Calculated properties

Ge2Si (Pm), neutral Si vacancy (V_Si) (site 1 of 4), 24-atom host supercell
functional: PBE
average outward breathing displacement of the defect's nearest neighbours: -0.500 Å
maximum atomic displacement in the host lattice: 1.773 Å

Mo2CoS4 (C2/m), (001) surface, 5.4 Å thick film
functional: PBE
vacuum work function: 5.1 eV

CrB-type ZrNi, (001) surface, 4.1 Å thick film
functional: PBE
DOS within ~0.2 eV of EF: 1.101 states/eV per atom

InGaAlP3 (Imm2), (010) surface, 9.9 Å thick film
functional: r2SCAN
surface energy: 0.9 J m⁻²

Cu2NI (I-4m2), (100) surface, 5.3 Å thick film
functional: LDA
vacuum work function: 5.4 eV

RhCo2 (P-3m1), (10-10) surface, 11.3 Å thick film
functional: PBE
avg. NN distance rNN: 2.450 Å
slab thickness d between the centres of the outermost atoms: 9.939 Å
min. internuclear distance: 2.349 Å

NiCu (P-6m2), (11-20) surface, 7.4 Å thick film
functional: LDA
remark: doubtful: it includes the strain energy of another functional's geometry
surface energy: 2.6 J m⁻²

Hf3SiO8 (Immm)
functional: LDA
remark: doubtful: it includes the strain energy of another functional's geometry
formation enthalpy: -3.5 eV atom⁻¹

FeS (P4/nmm), sheet, 1 layer
functional: PBE+D3(BJ)
avg. NN distance rNN: 2.173 Å
thickness between the outermost atoms: 2.474 Å
unit-cell parameter a: 3.573 Å

InGaNSb (R3m), (11-20) surface, 3.9 Å thick film
functional: PET-MAD-S 1.6 (machine-learned potential)
surface energy: 0.3 J m⁻²

Ru, (10-10) slab, ≈12-Å-thick layer
functional: AM05
DOS within ~0.2 eV of EF: 1.197 states/eV per atom

pilsenite (Bi4Te3) (R-3m), (11-20) surface, 8.9 Å thick film
functional: PBE
surface energy: 0.4 J m⁻²

FeB-type TiSi
functional: PBE
remark: doubtful: it includes the strain energy of another functional's geometry
formation enthalpy: -0.8 eV atom⁻¹
measured: formation enthalpy -39.2 kcal/mol, or -0.85 eV/atom (orthorhombic)

C (Fd-3m), (111) surface, 12.4 Å film, hydrogen-capped
functional: LAK
remark: doubtful: it includes the strain energy of another functional's geometry
surface formation energy with respect to the bulk and H2 molecules: -1.188 J m⁻²

monoclinic GaAlO3 (C2/m)
functional: PBEsol+D3(BJ)
remark: doubtful: it includes the strain energy of another functional's geometry
formation enthalpy: -2.5 eV atom⁻¹

Au2O3 (Fdd2), (010) surface, 12.8 Å thick film
functional: HSE06@PBE
remark: doubtful: the step to a band edge, which was taken from another method's bands, may not hold here
calculated minimum direct band gap: 1.185 eV